First-principles data

According to hybrid DFT (HSE06), the (101) surface of Hf2PdH2 (I4/mmm) (9.2 Å film) has a calculated band gap of 0.00 eV.
At the r2SCAN+D3(BJ) level, a neutral S vacancy (site 6 of 9) in TiSn4S9Se (P1) (30-atom cell) shows a calculated widest gap near the Fermi level of 0.404 eV and a calculated gap between filled and empty levels of 0.404 eV.
At the DFT (PBEsol) level, N substituting for O (site 5 of 7) in Mg4Zn3O7 (R3m) (14.3% N) (remark: doubtful) shows a net spin moment of the cell of 0.234 μB and a largest spin moment on one atom of 0.149 μB.
According to r2SCAN+D3(BJ), the Ag4SiSe4 (010) surface (Cm, #8) (4.4 Å film) has a work function of 5.44 eV.
According to hybrid DFT (HSE06), the (11-20) surface of MgCdHg2Te4 (R3m) (4.6 Å film) has a calculated band gap of 2.45 eV.
According to MEAM (force field), FePt8 (I4/mmm, #139) (remark: without LO-TO splitting) has a top optical phonon of 191 cm-1.
According to hybrid DFT (HSE06), a Pd_Ag^0 center in ScPd2Ag (P4/mmm, #123) (32-atom cell) has a density of states within about 0.4 eV of the Fermi level of 0.108 states/eV per atom.
At the HSE12 level, the BeZnTe2 (010) surface (Pna2_1, #33) (16.5 Å film) shows an ionization energy of 5.86 eV.
According to r2SCAN+D3(BJ), Hf4SSe5Te2 (P3m1) has a density of states within about 0.4 eV of the Fermi level of 0.170 states/eV per atom.
At the DFT (r2SCAN) level, Ni7PtAl4 (Pm, #6) shows a density of states within about 0.4 eV of the Fermi level of 0.570 states/eV per atom and an energy of mixing from Ni2Al and Pt2Al in the Pnma structure of -4.436 meV/atom.
According to DFT (PBEsol), La5GaTe8 (I-4) has a lattice constant a of 9.519 Å and a lattice constant c of 9.533 Å.
According to rev-vdW-DF2, a 2D sheet of AuGaTe2 (Ibam, #72) (2 layers) has an electron affinity of 4.78 eV.
At the hybrid DFT (HSE06) level, the (101) surface of Rh5Ni4 (I4/mmm) (6.6 Å film) shows a work function of 4.55 eV.
According to DFT (PBEsol), a Pd_Cu^0 center (site 6 of 7) in Pd3Cu13 (Amm2, #38) (32-atom cell, Pd-rich) has a defect formation energy of -0.10 eV.
According to DFT (r2SCAN), the (001) surface of BaPd8P2 (C2/m) (15.0 Å film) has a surface energy of 1.22 J/m2.
According to hybrid DFT (HSE06), Zr3PdHg4 (I4/mmm, #139) has a density of states within about 0.4 eV of the Fermi level of 0.633 states/eV per atom.